1. orthorhombic perovskite CaZrO3: r2SCAN, averaged at 300 K ⟨mh*⟩ 2.71 m_e
2. In1 Nb2 Pt3 Sn2 [Imm2, orthorhombic]: r²SCAN ρ_calc 10.28 g/cm³, cohesive energy 5.31 eV per atom, density of states at the Fermi level 0.58 per eV per atom
3. I5 La1 Na2 [C2/m, monoclinic]: r²SCAN magnetic moment per atom 0.00 μ_B/atom
4. Nb2PTe2 [R-3m]: r2SCAN+rVV10 ρ_calc 6.77 g/cm³, energy above the convex hull of competing phases 42 meV atom⁻¹, cohesive energy 5.16 eV per atom, density of states at the Fermi level 0.41 per eV per atom
5. Cl5 K1 S1 [C2, monoclinic]: HSE06 heat of formation -0.61 eV per atom
6. K3Sc2V3O12 [Ia-3d]: r²SCAN total (electronic + ionic) dielectric constant 14.0
7. Cl2 Hg1 O2 Sr2 [C2/m, monoclinic]: DD-r2SCANH with spin-orbit coupling calculated band gap 6.36 eV
8. Ba2 Cu3 K1 P3 [P-6m2, hexagonal]: r2SCAN+rVV10, from the optical spectrum Drude plasma frequency 2.94 eV